Computed values

monoclinic Ge1 O6 Si2 [No. 5]
functional: DFT-r2SCAN
electron band mass: 0.52 m0

trigonal S3 Se1 Zn4 [No. 156], +1% uniaxial strain along [0001]
functional: PET-MAD-S 1.6 (machine-learned potential)
strain energy per atom: 0.773 meV/atom
stress along the uniaxial loading direction (positive for tension): 1.188 GPa